Simulation summary

transition-state theory on RPBE//r2SCAN+rVV10 run on hydroxylated monoclinic HfO₂(1̄11) with 2.3×10¹⁴ cm⁻² terminal and 2.3×10¹⁴ cm⁻² bridging OH groups, reaction O-SiMe2(NMe2)* + H2O → O-SiMe2(OH)* + HNMe2 (co-reactant's ligand exchange; following O-H* + SiMe2(NMe2)2 → O-SiMe2(NMe2)* + HNMe2; the grafted Si is bonded to one O of the surface), surface cell area 1.31 nm² (remark: r2SCAN+rVV10 missed its lab check on barriers; a higher saddle may lie on the way; the barrier may be largely the molecule's release from another site) finished: log10(k/s⁻¹) from the adsorbed state at 400 °C = 1.0